Computed values

Calculations on the (11-20) surface of TaWN2 in P-6m2 (5.8 Å film) with GGA-PBE (remark: doubtful: it includes the strain energy of another functional's geometry) yield a γ_surf of 2.37 J/m2.